Task: estimate the HSE06 with spin–orbit coupling result for the In0.1875Ga0.8125As0.6875Sb0.3125/In0.1875Al0.625Ga0.1875As0.375Sb0.625 interface on a (001) InP substrate.
Answer: electron barrier from the first layer into the second 0.718 eV, hole barrier from the first layer into the second -0.0451 eV, theoretical first layer's gap 0.569 eV and theoretical second layer's gap 1.24 eV